DFT results

Crystal	Space group	System	Functional	Remark	Result
hydroxylated monoclinic HfO₂(1̄11) slab carrying 2.3 bridging and 2.3 terminal OH groups per square nanometer	-	band of the skeletal bend at Hf bonded to F and six O (mixed with the W-O stretch of O bonded to three Hf and W; the highest in wavenumber of 4 such; one mode per cell) at the reacting site after the step O-H* + WF6 → O-WF5* + HF, cell area 1.3 nm²	r²SCAN+rVV10	such values missed their lab check in r2SCAN+rVV10; the product may have lower forms	harmonic wavenumber 621 cm-1; harmonic wavenumber with D in place of H 621 cm-1
otherwise hydrogen-terminated Si(110) surface	-	band of the rock of SiH3 bonded to Si (mixed with the rock of SiH2 bonded to two Si; 2 modes per cell) at the reacting site before the step Si2H5* → SiH* + SiH4(g) (at two bonded surface atoms (Si-Si2H5 and Si-H)), cell area 1.3 nm²	r²SCAN+rVV10	-	harmonic wavenumber (intensity-weighted mean) 507 cm-1
4H-SiC	P63mc	Ga on Si's site next to interstitial H, 4H polytype, charge 0, C1 symmetry, local vibrational mode: the 3rd highest of 3, a bend or wag of H across its bond to C, in a phonon gap	PBEsol at r²SCAN's lattice	its lab check passed, but had no case like this	harmonic wavenumber 659 cm-1
alpha-quartz SiO₂	P3₂21	Cᵢ, charge -1, C1 symmetry, local vibrational mode: the 2nd highest of 2, an asymmetric Si-C-Si stretch, in a phonon gap	RPBE at r²SCAN's lattice	its lab check passed, but had no case like this	harmonic wavenumber 982 cm-1
gaseous MoSCl⁺	-	triplet, cation of: chlorosulfidomolybdenum	ωB97X-D3(BJ)	-	harmonic wavenumber (mode 1 of 3 in ascending order) 141 cm-1; harmonic wavenumber (mode 2 of 3 in ascending order) 473 cm-1; harmonic wavenumber (mode 3 of 3 in ascending order) 642 cm-1
GaP	-	Hᵢ-Cd_Ga associate, charge 0, C3v symmetry, local vibrational mode: the 3rd highest of 4, 2-fold degenerate, in a phonon gap	r2SCAN meta-GGA	its lab check passed, but had no case like this; less sure, as it changed much in a smaller cell	harmonic wavenumber 316 cm-1
beta-Si3N4	P63/m	C on N's site next to C on Si's site, charge +2, C1 but nearly Cs symmetry, local vibrational mode: the 2nd highest of 3	PBEsol at r²SCAN's lattice	-	harmonic wavenumber 1304 cm-1
alpha-Al2O3	R-3c	Be on Al's site, charge +1, C1 but nearly C3 symmetry, local vibrational mode: the highest of 2	HSE06 at r²SCAN's lattice	its lab check passed, but had no case like this; may lie within the host's longitudinal optical band	harmonic wavenumber 940 cm-1